DFT results

GFN1-xTB (tight binding) gives anatase TiO2 [I41/amd] (-1.2% uniaxial strain along [001]) a lowest zone-center optical phonon frequency (negative if imaginary) of -46.87 1/cm.

PBE gives Sn3SeTe2 [P-3m1, #164] ((0001) in-plane biaxial strain of -2.25%, no out-of-plane cell relaxation) a lowest zone-center optical phonon frequency (negative if imaginary) of -31.75 1/cm.

r2SCAN predicts that YSc3AlN5 [R3m, #160] has a lowest zone-center optical phonon frequency (negative if imaginary) of 114.5 1/cm, a mean clamped-ion dielectric constant of 9.009 and a static refractive index n(0) averaged over directions of 3.001.

PET-OMat-S (machine-learned potential) predicts that Mo5Ni [P-6m2, #187] has a lowest zone-center optical phonon frequency (negative if imaginary) of -52.17 1/cm.

LDA predicts that Hg2MgSTe2 [Imm2] (+2% uniaxial strain along [100]) (remark: doubtful: the pseudopotential, basis or grid may have caused an error) has a lowest zone-center optical phonon frequency (negative if imaginary) of 18.56 1/cm.

PET-OMat-S (machine-learned potential) gives hexagonal magnesium diboride a lowest zone-center optical phonon frequency (negative if imaginary) of 325.7 1/cm.

EAM (force field) predicts that Cu2NiAg [R3m, #160] has a lowest zone-center optical phonon frequency (negative if imaginary) of 53.59 1/cm.

SevenNet-l3i5 (machine-learned potential) gives TiSn3S4Se4 [C2/m] a lowest zone-center optical phonon frequency (negative if imaginary) of 39.50 1/cm.

PET-OMAD-S (machine-learned potential) gives BiPO4 (bismuth(III) phosphate) [I41/amd, #141] a lowest zone-center optical phonon frequency (negative if imaginary) of 81.60 1/cm.

PET-OMat-S (machine-learned potential) gives PbCdSSe [Pmm2, #25] a lowest zone-center optical phonon frequency (negative if imaginary) of 39.56 1/cm.

PBEsol gives ordered Hf0.5Zr0.5 [P-6m2, #187] ((0001) plane strained biaxially by -1.5%) a lowest zone-center optical phonon frequency (negative if imaginary) of 75.55 1/cm.

r2SCAN predicts that MnPtAs [F-43m, #216] has a lowest zone-center optical phonon frequency (negative if imaginary) of 156.8 1/cm.

LDA gives K2PtBr6 (potassium bromoplatinate) [Fm-3m, #225] (P = 2 GPa) a lowest zone-center optical phonon frequency (negative if imaginary) of -41.85 1/cm.

PET-OMAD-S (machine-learned potential) predicts that ordered Hf0.5Zr0.5O2 [P-4m2, #115] (uniaxially strained by -1.5% along [001], zero transverse strain) has a lowest zone-center optical phonon frequency (negative if imaginary) of 111.5 1/cm.

LDA predicts that BaCdPF [P4/nmm] has a lowest zone-center optical phonon frequency (negative if imaginary) of 63.44 1/cm.

PBE+D3(BJ) gives WZ aluminum arsenide a lowest zone-center optical phonon frequency (negative if imaginary) of 66.83 1/cm.

PET-OMat-S (machine-learned potential) gives Mg2Pt [P6222, #180] a lowest zone-center optical phonon frequency (negative if imaginary) of 38.09 1/cm.

PBEsol gives Ga6PN5 [P31m, #157] ((0001) plane strained biaxially by +1.5%) a lowest zone-center optical phonon frequency (negative if imaginary) of 120.6 1/cm.

MACE-MPA-0 (machine-learned potential) predicts that AgCuAl [Imm2, #44] (remark: doubtful) has a lowest zone-center optical phonon frequency (negative if imaginary) of 123.9 1/cm.

PBE gives Ga2AlSb3 [Imm2, #44] (P = 6 GPa) a lowest zone-center optical phonon frequency (negative if imaginary) of 49.55 1/cm.

MACE-MPA-0 (machine-learned potential) predicts that CuZnO2 [P3m1, #156] has a lowest zone-center optical phonon frequency (negative if imaginary) of 35.57 1/cm.

PBE gives ordered In0.5Ga0.5Sb [P3m1, #156] (uniaxial [1-100] strain of +1.5%) a lowest zone-center optical phonon frequency (negative if imaginary) of 31.95 1/cm.

GFN1-xTB (tight binding) predicts that rock-salt titanium mononitride [Fm-3m, #225] (uniaxial [110] strain of +1.5%) has a lowest zone-center optical phonon frequency (negative if imaginary) of 274.9 1/cm.

MACE-MPA-0 (machine-learned potential) predicts that AlGaPN [Pm, #6] has a lowest zone-center optical phonon frequency (negative if imaginary) of 106.3 1/cm.

revPBE+D3(BJ) predicts that wurtzite AlP [P63mc] (-1% biaxial strain in the (0001) plane) has a lowest zone-center optical phonon frequency (negative if imaginary) of 93.53 1/cm and a mean clamped-ion dielectric constant of 8.067. When unstrained AlP (F-43m) is measured, the electronic permittivity is 7.5 (300 K).

r2SCAN predicts that ordered Ge1.5Si0.5C [P63/mmc, #194] has a lowest zone-center optical phonon frequency (negative if imaginary) of -99.79 1/cm.

PBE predicts that ordered Ge0.75Si0.25 [P3m1, #156] has a lowest zone-center optical phonon frequency (negative if imaginary) of 62.58 1/cm.

PBEsol gives Sb2Ga2PAs3 [Pm, #6] a lowest zone-center optical phonon frequency (negative if imaginary) of 44.03 1/cm.

PBEsol predicts that Al2AsBi [R3m] has a lowest zone-center optical phonon frequency (negative if imaginary) of 43.69 1/cm.

PET-OMat-S (machine-learned potential) gives WPtTe4 [P-3m1, #164] (remark: doubtful: it relaxed to a cell whose proportions differ from the given one's by over 8%) a lowest zone-center optical phonon frequency (negative if imaginary) of 11.08 1/cm.

PET-OMat-S (machine-learned potential) predicts that ZrCo2 [Fd-3m, #227] has a lowest zone-center optical phonon frequency (negative if imaginary) of 111.4 1/cm.

SevenNet-l3i5 (machine-learned potential) gives Ru2Co3Ni3 [P-4m2, #115] a lowest zone-center optical phonon frequency (negative if imaginary) of 126.1 1/cm.